Simulation summary

Nb₄Mo₃Pt (Pmmm) was studied in DFT (PBEsol), where its density of states within about 0.2 eV of the Fermi level equals 0.721 states/eV per atom.